{"compound": "Sr5La7Cu12O36", "space_group": "C2", "system": "compare: mixture", "method": "LDA against the same mixture", "E(compound) − E(competing-phase mixture) in DFT-LDA [meV per atom]": 16}
{"compound": "AcIr2B2", "space_group": "I4/mmm", "method": "r2SCAN", "magnetic moment per atom [μ_B/atom]": 0.00}